First-principles data

When Ti$_{3}$Fe$_{9}$O$_{16}$ in P1, No. 1 (transition: Curie) is calculated with HSE06 fit to orders, the T$_{C}$^MFA (HSE06 total-energy mapping) is 475 K, the θ$_{CW}$ (HSE06, fit to magnetic configurations) is -178 K, the magnon band width W$_{mag}$ (HSE06 fit to spin configurations) is 104 meV and the spin stiffness D (HSE06, fit to magnetic orderings) is 65 meV Å².

When M-type hexaferrite Fe$_{12}$BaO$_{19}$ (transition: Curie) is calculated with HSE06 fit to orders, the T$_{C}$^MFA (HSE06 total-energy mapping) is 873 K, the θ$_{CW}$ (HSE06, fit to magnetic configurations) is -948 K, the magnon band width W$_{mag}$ (HSE06 fit to spin configurations) is 130 meV and the spin stiffness D (HSE06, fit to magnetic orderings) is 441 meV Å².

When TaRuNiO$_{6}$ in Cmmm, No. 65 (transition: Curie) is calculated with HSE06 fit to orders, the T$_{C}$^MFA (HSE06 total-energy mapping) is 288 K, the θ$_{CW}$ (HSE06, fit to magnetic configurations) is -396 K, the magnon band width W$_{mag}$ (HSE06 fit to spin configurations) is 126 meV and the spin stiffness D (HSE06, fit to magnetic orderings) is 364 meV Å².

We ran HSE06 fit to orders on SrFe5OsO11 in P63mc (transition: Curie) and found that its T$_{C}$^MFA (HSE06 total-energy mapping) is 915 K, its θ$_{CW}$ (HSE06, fit to magnetic configurations) is -942 K, its magnon band width W$_{mag}$ (HSE06 fit to spin configurations) is 266 meV and its spin stiffness D (HSE06, fit to magnetic orderings) is 240 meV Å².